## rhombohedral FeBi₂YO₆ [R3, no. 146]
r2SCAN+U results
1D u_rms(Y) at 0 K: 0.036 Å
1D u_rms(Bi) at 0 K: 0.034 Å
1D u_rms(Fe) at 0 K: 0.040 Å
1D u_rms(O) at 0 K: 0.061 Å